Calculated properties

DFT-r2SCAN predicts that Ce$_2$SbON in I$\bar{4}$m2, no. 119 has an energy separation ΔE to the next valence band of 0.00 eV.

r2SCAN+rVV10 gives Li$_2$CaAt$_4$ in C2/m, no. 12 an energy separation ΔE to the next valence band of 0.06 eV.

r2SCAN+rVV10 gives Cs$_2$BrF in P4/nmm, no. 129 an energy separation ΔE to the next valence band of 0.00 eV.

DFT-r2SCAN gives CdHCl in P2$_1$/c, no. 14 an energy separation ΔE to the next valence band of 0.57 eV.